formula, symmetry, functional, result
NaYb2OsO6, Pmn21, DFT-r2SCAN, "electrons per atom (filled shells, O 2p) 4.9; band centre from the valence band top (filled shells, O 2p) -3.60 eV"
BiAsO₃, P2₁/c, r²SCAN+rVV10, "electrons per atom (filled shells, Bi 6s) 1.8; band centre from the valence band top (filled shells, Bi 6s) -8.77 eV; electrons per atom (filled shells, Bi 6p) 1.4; band centre from the valence band top (filled shells, Bi 6p) -4.06 eV; electrons per atom (filled shells, As 4s) 1.3; band centre from the valence band top (filled shells, As 4s) -7.28 eV"
ZnCu₃Pd₄, I4/mmm, DFT-r2SCAN, "electrons per atom (filled shells, Pd 4d) 9.5; band centre from the Fermi level (filled shells, Pd 4d) -2.64 eV; electrons per atom (filled shells, Cu 3d) 9.8; band centre from the Fermi level (filled shells, Cu 3d) -2.03 eV; electrons per atom (filled shells, Zn 3d) 10; band centre from the Fermi level (filled shells, Zn 3d) -6.98 eV"
TaMnNiO₆, P4₂nm, r²SCAN+U, "electrons per atom (filled shells, Ni 3d) 8.0; band centre from the Fermi level (filled shells, Ni 3d) -3.43 eV; electrons per atom (filled shells, Mn 3d) 4.7; band centre from the Fermi level (filled shells, Mn 3d) -4.17 eV; electrons per atom (filled shells, Ta 5d) 2.3; band centre from the Fermi level (filled shells, Ta 5d) -4.20 eV"
C19H18O, Cc, r²SCAN+rVV10, "electrons per atom (filled shells, C 2p) 2.9; band centre from the valence band top (filled shells, C 2p) -4.35 eV; electrons per atom (filled shells, H 1s) 0.7; band centre from the valence band top (filled shells, H 1s) -5.48 eV; electrons per atom (filled shells, O 2p) 4.6; band centre from the valence band top (filled shells, O 2p) -3.74 eV"
InZn₃Zr₁₂, P4/mmm, DFT-r2SCAN, "electrons per atom (filled shells, Zr 4d) 3.2; band centre from the Fermi level (filled shells, Zr 4d) -1.35 eV; electrons per atom (filled shells, Zn 3d) 9.9; band centre from the Fermi level (filled shells, Zn 3d) -6.74 eV; electrons per atom (filled shells, In 5s) 1.1; band centre from the Fermi level (filled shells, In 5s) -6.29 eV"
kaliochalcite (Cu₂KH₃S₂O₁₀), -, r²SCAN+U, "electrons per atom (filled shells, S 3p) 1.2; band centre from the valence band top (filled shells, S 3p) -6.19 eV; electrons per atom (filled shells, O 2p) 5.0; band centre from the valence band top (filled shells, O 2p) -3.26 eV"
ScZrIrAg, F-43m, DFT-r2SCAN, "electrons per atom (filled shells, Ag 4d) 9.7; band centre from the Fermi level (filled shells, Ag 4d) -5.78 eV"